Calculated properties

| Compound | Symmetry | Case | Method | Result |
|---|---|---|---|---|
| Ni2Pd4Cu3In3 | I4/mmm | (1 1 6) slab | RPBE | RPBE-calculated adsorption energy E_ads for CO -1.53 eV |
| Ta7Te4Se9 | R3 | - | r2SCAN | B_0 54 GPa |